DFT results

Calculations on a top Hf atom (originally bonded to 6 F) carrying 4 H (the surface has 4 F fewer) on a-HfF₄ (simulation cell with a 1.39 nm² cross-section parallel to the surface) with r2SCAN+rVV10 (remark: includes a rearrangement of the surface; one site of one small amorphous model) yield a Bader net atomic charge (NAC) of Hf of 2.51 e, a Σq_Bader over the ligands of -2.10 e, an outward displacement of the Hf atom of -0.61 Å, a d_min(Hf–surface) of 2.11 Å and a number of surface atoms still bonded to the Hf atom of 2.

With r2SCAN+rVV10, we obtain for a top Hf atom (originally bonded to 6 F; already out on the surface, 6.3 Å from its lattice site) carrying 3 dmae (the surface has 3 F fewer; dmae = 2-dimethylaminoethoxide) on fluorine-terminated m-HfO₂(1̄11) with a F surface density of 18.3 nm⁻² (restructured surface, 1.31 nm² supercell) (remark: crowded by its periodic images; the surface has many rebuilt forms, and lower ones may exist; the surface is metastable, as it has a lower form) a Bader net atomic charge (NAC) of Hf of 2.70 e, a Σq_Bader over the ligands of -1.64 e, an outward displacement of the Hf atom of 0.02 Å, a d_min(Hf–surface) of 2.11 Å and a number of surface atoms still bonded to the Hf atom of 2.